r2SCAN+rVV10 run on Fm-3m Ag (111)/Fm-3m Rb2S (111) junction (remark: this method failed a lab check: work of separation) finished: work per unit area to separate the interface into two free surfaces = 0.341 J m-2
r2SCAN+rVV10 run on Fm-3m TiC (100)/P42/mnm MoO2 (001) junction finished: work per unit area to separate the interface into two free surfaces = 1.90 J m-2, d_min (film–substrate) = 1.95 Å, ΔΦ (TiC relative to MoO2) = 0.221 eV
r2SCAN+rVV10 with HSE06 band edges run on Fm-3m PbTe (100)/I4/mmm SrO2 (001) finished: valence band lineup (PbTe measured from SrO2) = 1.65 eV, conduction band lineup (PbTe measured from SrO2) = -2.67 eV
r2SCAN+rVV10 run on Fm-3m MgO (100)/F-43m InSb (110) junction, lattice match 2 finished: work per unit area to separate the interface into two free surfaces = 0.256 J m-2, d_min (film–substrate) = 3.28 Å, interfacial dipole shift = -0.342 eV
r2SCAN+rVV10 run on Fm-3m SrO (100)/P-3m1 La2O3 (01-11) junction finished: work per unit area to separate the interface into two free surfaces = 0.883 J m-2, d_min (film–substrate) = 2.37 Å, interfacial dipole shift = -0.701 eV
r2SCAN+rVV10 run on R-3m PtCoO2 (0001)/Fm-3m K2Te (111) junction (remark: this method failed a lab check: work of separation) finished: work per unit area to separate the interface into two free surfaces = 1.63 J m-2
r2SCAN+rVV10 run on P63/mmc BN (0001)/R3m MoS2 (0001) junction finished: work per unit area to separate the interface into two free surfaces = 0.368 J m-2, d_min (film–substrate) = 3.32 Å, interfacial dipole shift = -0.207 eV
r2SCAN with HSE06 band edges run on Ni2Si/In2AsP (110) stack (remark: this method failed a lab check: a barrier's change between two contacts on one III–V crystal; this method failed a lab check: a barrier's change between two nitrides or other such compounds on Si or Ge) finished: Schottky barrier Φn = -0.129 eV, Schottky barrier Φp = 0.880 eV